Simulation summary

| compound | theory | remark | result |
|---|---|---|---|
| Au(111) on B-terminated Mo$_{2}$B(001) | r2SCAN+rVV10 | - | work of separation W$_{sep}$ 2.73 J/m^2; adhesion work (no more than twice the surface energy of the metal) 2.45 J/m^2; wetting angle 0 degrees; equilibrium interfacial distance d$_{0}$ 1.74 Å |
| cubic Fe$_{4}$N(100)/orthorhombic Bi$_{2}$GeO$_{5}$(100) interface | r2SCAN+rVV10 | - | minimum interfacial distance 1.84 Å; dipole potential step across the interface -1.66 eV |
| F-43m InAs(110) on I-42d AgInSe2(110) | r2SCAN+rVV10 | - | ideal work of separation 1.12 J/m^2; minimum distance across the interface 2.53 Å; potential energy step across the interfacial dipole layer -0.35 eV |
| amorphous Hf$_{0.6}$Dy$_{0.4}$O$_{1.8}$/4H-SiC | dielectric-dependent PBE0 | a learned potential made the glass; 4f levels left out | calculated energy gap of the insulator 6.100 eV |
| ZnO(10$\bar{1}$0) contacted by TaPt$_{2}$ | r2SCAN with HSE06 band edges | this method failed its lab check | Φ$_{Bn}$ -0.15 eV; Φ$_{Bp}$ 2.65 eV |
| interface of Na$_{0.5}$Ag$_{0.5}$TaO$_{3}$ with LaGaO$_{3}$, coherently strained to (001)-oriented LaGaO$_{3}$ | a dielectric-dependent hybrid + SOC | this method failed a lab check: barrier for electrons | conduction band lineup (LaGaO$_{3}$ measured from Na$_{0.5}$Ag$_{0.5}$TaO$_{3}$) 1.755 eV |
| I-42d MgGeP2(001) on P-4m2 AlGaAs2(001) [zincblende (100)] | r2SCAN+rVV10 with HSE06 band edges | not checked against measurements | valence band lineup (MgGeP$_{2}$ measured from AlGaAs$_{2}$) -0.45 eV; conduction band lineup (MgGeP$_{2}$ measured from AlGaAs$_{2}$) -0.12 eV |
| 413 MAX phase AlTi$_{4}$N$_{3}$(0001) contact to cubic AlP(111)A | r2SCAN+rVV10 with HSE06 band edges | this method failed a lab check: a barrier's change between two metals on one substrate | Φ$_{Bn}$ 0.68 eV; Φ$_{Bp}$ 1.59 eV |